Simulation summary

hexagonal La2O3 [P-3m1, No. 164], germanium-on-lanthanum substitution adjacent to a germanium-on-lanthanum substitution, energetically preferred configuration in each charge state / HSE (remark: it may have changed its form; not checked against measurements) / strain-induced shift in formation energy under -2% in-plane biaxial strain on (001), q = -2, E_F = E_VBM: -297 meV